DFT results

Calculations on Sr₃TiGeO₇ (No. 107) with MACE-MPA-0+D3(BJ) (machine-learned potential) yield an elastic modulus C44 of 82.17 GPa, a Poisson's ratio νH in the Hill approximation of 0.247, an aggregate compressional wave velocity VP of 6.942 km s⁻¹, a S-wave velocity of the polycrystalline material of 4.026 km s⁻¹ and a ΘD (elastic) of 570.8 K.